DFT results

Calculations on Si: the Si(001) surface with 1 Cl, 1 P and 4 H added, structure b8e4c5 with r2SCAN yield an energy relative to the initial configuration of -5.27 eV.